compound	case	theory	remark	result
non-crystalline Ta2O5	one He atom, at one cell's bottleneck, in a ring of 5 Ta and 5 O atoms, centred 1.88 Å from the nearest atom of the undisturbed glass, closest contact He to O 2.15 Å	transition-state theory on r2SCAN+rVV10	not checked against measurements; a learned potential made the glass; uncertain by an order of magnitude or more; a real film may be far more permeable	log₁₀[P/(mol m⁻¹ s⁻¹ Pa⁻¹)] (that cell, dilute gas, 25 °C) -26.2; log₁₀[P/(mol m⁻¹ s⁻¹ Pa⁻¹)] (that cell, dilute gas, 200 °C) -21.3; log₁₀[P/(mol m⁻¹ s⁻¹ Pa⁻¹)] (that cell, dilute gas, 400 °C) -18.9
amorphous In-Ga-O with In:Ga = 3:1	In atom (with a share of the trapped electrons; neighbours O at 2.07, 2.15, 2.16 and 2.19 Å; nearest metal In at 2.87 Å; 2.19 Å from the defect) at an O vacancy (charge 0; the missing O was bonded to 4 In; nearest metals In at 1.8 Å, In at 2.2 Å, In at 2.3 Å, In at 2.4 Å and Ga at 3.6 Å)	r2SCAN meta-GGA	such values missed their lab check, which had only other elements; a learned potential made the glass	quadrupole coupling constant C_Q of ¹¹⁵In 236 MHz; EFG asymmetry parameter η 0.61
a-SiCN:H (39 at.% H, Si36N22C28H54)	reaction Si-CH3 + CH3OH → Si-OCH3 + CH4 of one molecule with one Si-CH3 bond, at one 1.86 Å bond picked for a low product, with the attacked Si bonded to 1 H, 2 N and 1 C, and the leaving C to 3 H and 1 Si at angles of 105°, 107° and 120° to the bond	r2SCAN+rVV10	not checked against measurements; the glass is a bond-switching model	energy of the molecular precursor state relative to the gas-phase molecule plus the empty glass -0.41 eV
H2O on Mo(111)	-	r2SCAN+rVV10//rev-vdW-DF2	the same calculation in rev-vdW-DF2 missed its lab check on binding energies	harmonic Gibbs free energy of adsorption at 10 Pa and 200 °C 0.17 eV; harmonic Gibbs free energy of adsorption at 10 Pa and 300 °C 0.38 eV; harmonic Gibbs free energy of adsorption at 10 Pa and 400 °C 0.59 eV